Calculated properties

formula	space group	system	functional	valence band maximum below the vacuum level [eV]
(001)-oriented lithium hexafluorophosphate surface	Fm-3m	film thickness 14.6 Å	HISS	12.47
(10-10)-oriented BaPdO3 surface	P63mc	film thickness 14.7 Å	DFT-r2SCAN	3.99